Computed values

[r2SCAN meta-GGA] hexagonal TiMoAlN (titanium molybdenum aluminum nitride) (#186), vanadium replacing Mo, 1 in every 8 substituted: D(E) averaged from about 0.4 eV below to about 0.4 eV above E_F = 0.548 states/eV per atom
[r2SCAN meta-GGA] rhombohedral PdAu12In6 intermetallic (#148): D(E) averaged from about 0.4 eV below to about 0.4 eV above E_F = 0.279 states/eV per atom
[HSE06 hybrid DFT] orthorhombic CaPd2Sb (calcium palladium antimonide) (#62): D(E) averaged from about 0.4 eV below to about 0.4 eV above E_F = 0.240 states/eV per atom
[rev-vdW-DF2] C40 Si2Ta, Au_Ta, 11.1% Au-doped: D(E) averaged from about 0.4 eV below to about 0.4 eV above E_F = 0.308 states/eV per atom
[r2SCAN meta-GGA] ZnV2O4 (P3m1): D(E) averaged from about 0.4 eV below to about 0.4 eV above E_F = 0.383 states/eV per atom, electron spin polarization in an energy window around E_F = 99.90 %, maximum spin magnetic moment on a single atom = 1.704 Bohr magnetons; vs experimental value: ZnV2O4 (spinel): ordered moment = 0.6 μB (for V, approximate, below Néel temperature)
[SCAN] tetragonal LaPd4Se2 (lanthanum palladium selenide) (#136), Te_Se, 1 in every 8 substituted: D(E) averaged from about 0.4 eV below to about 0.4 eV above E_F = 0.462 states/eV per atom
[TM] rhombohedral Co5Te6 (cobalt telluride) (#148): D(E) averaged from about 0.4 eV below to about 0.4 eV above E_F = 0.725 states/eV per atom
[HSE06 hybrid DFT] trigonal Pt2Si (platinum silicide) (#157), Zn_Pt (11-fold site), 1 in every 18 substituted: D(E) averaged from about 0.4 eV below to about 0.4 eV above E_F = 0.110 states/eV per atom